Task: estimate the r²SCAN+rVV10 result for Ag₃O (silver oxide) in P-31m, No. 162.
Answer: magnetic moment per atom 0.00 μB/atom

Task: estimate the r²SCAN+rVV10 result for the (2 1 1) surface of PbSe₃ (lead selenide) in P-42₁m, No. 113.
Answer: surface energy γ 0.40 J m⁻²